DFT results

When a surface Mg atom (bonded to 5 O, and to N of the adsorbate; 1.1 Å below the adsorbate-free surface's top heavy atom; one of 3 alike) beside the adsorbed product of the step OH* + aniline → NHPh* + H2O on hydroxylated MgO(111) surface with 13.1 bridging OH groups per nm² (adsorbate coverage of 1.09 per nm²) is calculated with HSE06 ΔSCF on r2SCAN+rVV10 geometries (remark: its calibration, in a metal, may not carry over; the product may have lower forms), the Mg 2p3/2 XPS peak position on a binding-energy scale zeroed at the adsorbate-free surface's vacuum level and calibrated with one measured line is 51.68 eV.